Crystal & Symmetry & Case & Functional & Remark & Result \\
\hline
the gas-phase dissociation GeH2FCl → GeHFCl + H & - & - & B2GP-PLYP-D3(BJ)//ωB97X-D3(BJ) & not checked against measurements & bond dissociation energy (BDE) at 0 K 3.42 eV \\
CF2Br2⁺ → F⁺ + CFBr2 in the gas phase & - & - & ωB97M-V//ωB97X-D3(BJ) & not checked against measurements & energy change on dissociation at 0 K 11.74 eV \\
zinc-blende GaP & F-43m & interstitial P, charge +1, Cs symmetry, atom: the defect's P, with 2 P and 1 Ga as neighbours & r2SCAN meta-GGA & further local modes may be missing & largest eigenvalue of the on-site force-constant matrix (all other atoms held fixed) 15.7 eV/Å²; middle eigenvalue of the on-site force-constant matrix with all other atoms held fixed 15.4 eV/Å²; minimum principal value of the onsite force-constant tensor Φii (all other atoms clamped) 8.66 eV/Å² \\
non-crystalline In–Ga–Zn oxide with [In]:[Ga]:[Zn] = 10:1:1 & - & In atom (with a share of the trapped electrons; neighbours O at 2.11, 2.15, 2.16 and 2.16 Å; nearest metal In at 3.05 Å; 1.97 Å from the defect) at an O vacancy (charge 0; the missing O was bonded to 4 In; nearest metals In at 2.0 Å, In at 2.0 Å, In at 2.5 Å, In at 3.0 Å and Zn at 3.4 Å) & r2SCAN meta-GGA & not checked against measurements; a learned potential made the glass; it may ionize in a larger cell; with the core hole its sign may differ & In 1s binding energy shift without final-state effects, relative to the In average in the defect-free film 0.17 eV; initial-state In 1s core-level binding energy shift relative to the same atom in the defect-free structure 0.37 eV \\